{"formula": "CaPt2GeSi", "sg": "P4/nmm, no. 129", "xc": "r2SCAN", "elastic stiffness constant C11 [GPa]": 178, "elastic stiffness constant C12 [GPa]": 80.1, "elastic stiffness constant C13 [GPa]": 120, "elastic stiffness constant C33 [GPa]": 183, "elastic stiffness constant C44 [GPa]": 48.7, "elastic stiffness constant C66 [GPa]": 9.9}
{"formula": "C12H10I3N2Sb", "sg": "P-1, no. 2", "xc": "r²SCAN+rVV10", "elastic stiffness constant C44 [GPa]": 4.7, "elastic stiffness constant C55 [GPa]": 3.0, "elastic stiffness constant C66 [GPa]": 30.9, "elastic stiffness constant C14 [GPa]": -0.4, "elastic stiffness constant C15 [GPa]": -0.6, "elastic stiffness constant C16 [GPa]": 28.0}